First-principles data

Crystal, Symmetry, Functional, Remark, "Near-Fermi-level density of states (DOS, window half-width ≈ 0.2 eV) [states/eV per atom]"
ordered Sn₀.₃₇₅Si₀.₁₂₅Ge₀.₅, Amm2, r²SCAN, "doubtful: the k-mesh, or the interpolation on it, may be too coarse", 0.062